Formula; Symmetry; System; Theory; Surface formation energy [J/m²]
Mn6N; C2/m; (131) surface, ending in 3 Mn over N; DFT (r2SCAN); 1.36
C12H8N2O6U; Cc; (010) surface, ending in half a plane of O over H (out of C2OH), half a plane of C, H, C2O (out of C2OH), half a plane of O and C; r²SCAN+rVV10; 0.16
(010)-oriented Y3MgAgAu2Ga2 surface; Amm2, orthorhombic; outermost layer a half-occupied layer of YMgAg, subsurface Ga; DFT (r2SCAN); 1.27
(11-20)-oriented CdGaAsS surface; R3m, rhombohedral; outermost layer CdGaAsS, subsurface CdGaAsS; DFT (r2SCAN); 0.55
CuNbO3; C2/m; (001) surface, ending in half a plane of Cu over O; DFT (r2SCAN); 0.73
(10-11)-oriented YZn5 surface; P6/mmm, hexagonal; outermost layer a half-occupied layer of Zn, subsurface Zn and YZn2; DFT (r2SCAN); 1.37
(103)-oriented AgCuIn2S4 surface; I-42m, tetragonal; outermost layer a half-occupied layer of Ag, subsurface S; DFT (r2SCAN); 0.49
(110)-oriented PbTe3 surface; P4/mmm, tetragonal; outermost layer PbTe3, subsurface PbTe3; r²SCAN+rVV10; 0.33
(100)-oriented Sr2ScO3F surface; P4/nmm, tetragonal; outermost layer Sr2ScO3F, subsurface Sr2ScO3F; DFT (r2SCAN); 0.86
(10-1)-oriented C18H20Cu2I2N2O4S2 surface; P-1, triclinic; outermost layer OH (out of O2H), subsurface O (out of O2H) and H; r²SCAN+rVV10; 0.16
(10-14)-oriented CaAuAl4Ge2 surface; R-3m, rhombohedral; outermost layer Al, subsurface Al and Ge; DFT (r2SCAN); 0.88
(201)-oriented Sc4AsTe3 surface; Cmmm, orthorhombic; outermost layer Sc, subsurface Sc2AsTe3; DFT (r2SCAN); 0.43
(0001)-oriented TlTmTe2 surface; R-3m, rhombohedral; outermost layer a half-occupied layer of Tl, subsurface Te; r²SCAN+rVV10; 0.33
(10-1)-oriented HfZr5N6 surface; C2/m, monoclinic; outermost layer HfZr5N6, subsurface HfZr5N6; DFT (r2SCAN); 1.59
(20-1)-oriented tungsten diarsenide surface; C2/m, monoclinic; outermost layer As, subsurface As and W; DFT (r2SCAN); 0.57
BaV2(P2O7)2; P-1; (001) surface, ending in O over PO; r²SCAN+U; 0.74
CuCdVO4; Cmcm; (111) surface, ending in half a plane of Cd over O; DFT (r2SCAN); 0.71
(010)-oriented V2W2Mo3 surface; C2/m, monoclinic; outermost layer V2W2Mo3, subsurface V2W2Mo3; DFT (r2SCAN); 3.18
(010)-oriented BaCo3O6 surface; C2/m, monoclinic; outermost layer CoO2, subsurface BaCoO2; r²SCAN+U; 1.28
Ca2FeO3Cl; P4/nmm; (101) surface, ending in O over Fe; r²SCAN+U; 0.80
(10-14)-oriented Eu2PI surface; R-3m, rhombohedral; outermost layer Eu, subsurface PI; r²SCAN+rVV10; 0.59
(100)-oriented Na3SbO3 surface; I-43m, cubic; outermost layer Na, subsurface 2 Na; DFT (r2SCAN); 0.29
(100)-oriented Ba2BiInSe5 surface; Cmc21, orthorhombic; outermost layer a half-occupied layer of Ba2BiInSe5, subsurface Ba2BiInSe5; r²SCAN+rVV10; 0.72
(011)-oriented MgSeO3·2H2O surface; P21/c, monoclinic; outermost layer OH (out of O2H), subsurface 2 H, O (out of O2H) and O; DFT (r2SCAN); 0.30